Computed values

1. ZnScGaTiO6 (space group P-1): DFT-r2SCAN high-frequency dielectric constant ε∞ (r2SCAN) 4.36